Ag on Dy's site in Dy2O3 (space group Ia-3) (on the 8a site with 6 O neighbours at a mean 2.28 Å, with the pure elements as reservoirs) was studied in r2SCAN with HSE06 band edges (remark: the guest's 4f shell is frozen; not checked against measurements), where its formation energy with the Fermi level at midgap equals 9.47 eV and its preferred defect charge q with the electron chemical potential at mid-gap equals -2 e.
Within rev-vdW-DF2 with HSE06 band edges, Gd on Mo's site in 3R-MoS2 (space group R3m) (with the pure elements as reservoirs) (remark: the guest's 4f shell is frozen; not checked against measurements) is found to have a formation energy with the Fermi level at midgap of 0.72 eV and a preferred defect charge q with the electron chemical potential at mid-gap of -1 e.